Calculated properties

DFT-PBE gives O3PbTi (R3m) a static dielectric constant of 149.0. Measurements on O3PbTi (phase not stated) find a static permittivity of 200 (approximate, ceramic with O3PbTi main phase).